{"formula": "VW4Mo2", "sg": "P-1, no. 2", "xc": "DFT-r2SCAN", "⟨V_Bader⟩(V) [Å^3]": 10.7, "⟨V_Bader⟩(W) [Å^3]": 16.7, "⟨V_Bader⟩(Mo) [Å^3]": 15.4}
{"formula": "C14H14O3P2S", "sg": "P-1", "xc": "r2SCAN+rVV10", "⟨V_Bader⟩(C) [Å^3]": 11.8, "⟨V_Bader⟩(H) [Å^3]": 6.3, "⟨V_Bader⟩(P) [Å^3]": 4.4, "⟨V_Bader⟩(O) [Å^3]": 17.7, "⟨V_Bader⟩(S) [Å^3]": 25.4}
{"formula": "KSbO3", "sg": "R-3", "xc": "DFT-r2SCAN", "⟨V_Bader⟩(K) [Å^3]": 18.8, "⟨V_Bader⟩(Sb) [Å^3]": 9.4, "⟨V_Bader⟩(O) [Å^3]": 16.0}
{"formula": "GaTe", "sg": "C2/m, no. 12", "xc": "r2SCAN+rVV10", "⟨V_Bader⟩(Ga) [Å^3]": 20.7, "⟨V_Bader⟩(Te) [Å^3]": 43.6}
{"formula": "Eu2AgSi3", "sg": "Fddd, no. 70", "xc": "DFT-r2SCAN", "⟨V_Bader⟩(Eu) [Å^3]": 20.3, "⟨V_Bader⟩(Ag) [Å^3]": 23.8, "⟨V_Bader⟩(Si) [Å^3]": 23.0}
{"formula": "TiNb2Rh9", "sg": "P4/mmm, no. 123", "xc": "DFT-r2SCAN", "⟨V_Bader⟩(Ti) [Å^3]": 9.0, "⟨V_Bader⟩(Nb) [Å^3]": 11.8, "⟨V_Bader⟩(Rh) [Å^3]": 15.4}
{"formula": "CsKTl2Br4", "sg": "P2/m, no. 10", "xc": "r2SCAN+rVV10", "⟨V_Bader⟩(Cs) [Å^3]": 38.4, "⟨V_Bader⟩(K) [Å^3]": 23.4, "⟨V_Bader⟩(Tl) [Å^3]": 34.1, "⟨V_Bader⟩(Br) [Å^3]": 44.2}
{"formula": "WRh2Pt", "sg": "Amm2, no. 38", "xc": "DFT-r2SCAN", "⟨V_Bader⟩(W) [Å^3]": 12.9, "⟨V_Bader⟩(Rh) [Å^3]": 14.3, "⟨V_Bader⟩(Pt) [Å^3]": 16.2}
{"formula": "K3TmSi2O7", "sg": "P63/mcm", "xc": "DFT-r2SCAN", "⟨V_Bader⟩(K) [Å^3]": 19.3, "⟨V_Bader⟩(Tm) [Å^3]": 12.5, "⟨V_Bader⟩(Si) [Å^3]": 2.8, "⟨V_Bader⟩(O) [Å^3]": 16.7}
{"formula": "C12H20N14Ni", "sg": "P-1, no. 2", "xc": "r2SCAN+rVV10", "⟨V_Bader⟩(Ni) [Å^3]": 9.2, "⟨V_Bader⟩(C) [Å^3]": 7.2, "⟨V_Bader⟩(N) [Å^3]": 13.3, "⟨V_Bader⟩(H) [Å^3]": 5.4}
{"formula": "Ru2WAl", "sg": "P4/mmm, no. 123", "xc": "DFT-r2SCAN", "⟨V_Bader⟩(Ru) [Å^3]": 18.5, "⟨V_Bader⟩(W) [Å^3]": 13.8, "⟨V_Bader⟩(Al) [Å^3]": 5.0}
{"formula": "MgCuAu6", "sg": "P4/mmm, no. 123", "xc": "DFT-r2SCAN", "⟨V_Bader⟩(Mg) [Å^3]": 5.5, "⟨V_Bader⟩(Cu) [Å^3]": 11.8, "⟨V_Bader⟩(Au) [Å^3]": 19.4}
{"formula": "Ni4Cu5", "sg": "I4/mmm, no. 139", "xc": "DFT-r2SCAN", "⟨V_Bader⟩(Ni) [Å^3]": 11.1, "⟨V_Bader⟩(Cu) [Å^3]": 10.9}
{"formula": "Mn3TeS8", "sg": "R-3m, no. 166", "xc": "r2SCAN+rVV10", "⟨V_Bader⟩(Mn) [Å^3]": 9.2, "⟨V_Bader⟩(Te) [Å^3]": 17.1, "⟨V_Bader⟩(S) [Å^3]": 24.3}
{"formula": "Na8CmSi6O18", "sg": "R-3m", "xc": "DFT-r2SCAN", "⟨V_Bader⟩(Na) [Å^3]": 8.7, "average Bader volume of Cm [Å^3]": 15.5, "⟨V_Bader⟩(Si) [Å^3]": 2.8, "⟨V_Bader⟩(O) [Å^3]": 17.7}
{"formula": "Ta3Ru", "sg": "Immm, no. 71", "xc": "DFT-r2SCAN", "⟨V_Bader⟩(Ta) [Å^3]": 15.9, "⟨V_Bader⟩(Ru) [Å^3]": 19.5}
{"formula": "ordered In0.0625Ga0.875Al0.0625", "sg": "Amm2, no. 38", "xc": "DFT-r2SCAN", "⟨V_Bader⟩(In) [Å^3]": 21.2, "⟨V_Bader⟩(Ga) [Å^3]": 18.3, "⟨V_Bader⟩(Al) [Å^3]": 15.1}
{"formula": "GaSbO4", "sg": "P21/c", "xc": "DFT-r2SCAN", "⟨V_Bader⟩(Ga) [Å^3]": 7.0, "⟨V_Bader⟩(Sb) [Å^3]": 8.8, "⟨V_Bader⟩(O) [Å^3]": 12.3}
{"formula": "K2WCl2F4", "sg": "C2/m, no. 12", "xc": "r2SCAN+U", "⟨V_Bader⟩(K) [Å^3]": 20.2, "⟨V_Bader⟩(W) [Å^3]": 11.8, "⟨V_Bader⟩(Cl) [Å^3]": 31.2, "⟨V_Bader⟩(F) [Å^3]": 16.0}
{"formula": "CaFe2AsP", "sg": "I4mm, no. 107", "xc": "DFT-r2SCAN", "⟨V_Bader⟩(Ca) [Å^3]": 14.0, "⟨V_Bader⟩(Fe) [Å^3]": 12.3, "⟨V_Bader⟩(As) [Å^3]": 25.4, "⟨V_Bader⟩(P) [Å^3]": 22.9}
{"formula": "ScZr5", "sg": "Amm2", "xc": "DFT-r2SCAN", "⟨V_Bader⟩(Sc) [Å^3]": 14.2, "⟨V_Bader⟩(Zr) [Å^3]": 25.4}
{"formula": "ScCoRhIn", "sg": "F-43m", "xc": "DFT-r2SCAN", "⟨V_Bader⟩(Sc) [Å^3]": 10.1, "⟨V_Bader⟩(Co) [Å^3]": 15.5, "⟨V_Bader⟩(Rh) [Å^3]": 20.9, "⟨V_Bader⟩(In) [Å^3]": 17.2}
{"formula": "Sm2SiO4Te", "sg": "Pbcm, no. 57", "xc": "DFT-r2SCAN", "⟨V_Bader⟩(Sm) [Å^3]": 15.9, "⟨V_Bader⟩(Si) [Å^3]": 2.8, "⟨V_Bader⟩(O) [Å^3]": 13.4, "⟨V_Bader⟩(Te) [Å^3]": 35.6}
{"formula": "BaCaTiF7", "sg": "P2_1/c, no. 14", "xc": "r2SCAN+U", "⟨V_Bader⟩(Ba) [Å^3]": 24.1, "⟨V_Bader⟩(Ca) [Å^3]": 11.5, "⟨V_Bader⟩(Ti) [Å^3]": 8.1, "⟨V_Bader⟩(F) [Å^3]": 14.5}
{"formula": "CaLaSi2", "sg": "Pmc21", "xc": "DFT-r2SCAN", "⟨V_Bader⟩(Ca) [Å^3]": 15.1, "⟨V_Bader⟩(La) [Å^3]": 25.8, "⟨V_Bader⟩(Si) [Å^3]": 29.1}
{"formula": "Ni5AuZn6", "sg": "Cmmm, no. 65", "xc": "DFT-r2SCAN", "⟨V_Bader⟩(Ni) [Å^3]": 12.2, "⟨V_Bader⟩(Au) [Å^3]": 18.6, "⟨V_Bader⟩(Zn) [Å^3]": 11.2}
{"formula": "Yb2OS2", "sg": "P21/c", "xc": "DFT-r2SCAN", "⟨V_Bader⟩(Yb) [Å^3]": 13.7, "⟨V_Bader⟩(O) [Å^3]": 12.8, "⟨V_Bader⟩(S) [Å^3]": 26.5}
{"formula": "ScRhIn", "sg": "Cmcm, no. 63", "xc": "DFT-r2SCAN", "⟨V_Bader⟩(Sc) [Å^3]": 11.7, "⟨V_Bader⟩(Rh) [Å^3]": 20.7, "⟨V_Bader⟩(In) [Å^3]": 24.0}
{"formula": "Ag5Bi2F12", "sg": "C2/m, no. 12", "xc": "DFT-r2SCAN", "⟨V_Bader⟩(Ag) [Å^3]": 17.3, "⟨V_Bader⟩(Bi) [Å^3]": 15.7, "⟨V_Bader⟩(F) [Å^3]": 12.9}
{"formula": "LiAg(BF4)2", "sg": "P-3m1, no. 164", "xc": "DFT-r2SCAN", "⟨V_Bader⟩(Li) [Å^3]": 3.0, "⟨V_Bader⟩(Ag) [Å^3]": 18.4, "⟨V_Bader⟩(B) [Å^3]": 1.0, "⟨V_Bader⟩(F) [Å^3]": 14.3}
{"formula": "YCoGa4", "sg": "Pmma", "xc": "DFT-r2SCAN", "⟨V_Bader⟩(Y) [Å^3]": 15.8, "⟨V_Bader⟩(Co) [Å^3]": 14.2, "⟨V_Bader⟩(Ga) [Å^3]": 17.4}
{"formula": "BaSrCuGa", "sg": "R3m, no. 160", "xc": "r2SCAN+rVV10", "⟨V_Bader⟩(Ba) [Å^3]": 43.7, "⟨V_Bader⟩(Sr) [Å^3]": 37.5, "⟨V_Bader⟩(Cu) [Å^3]": 24.9, "⟨V_Bader⟩(Ga) [Å^3]": 33.0}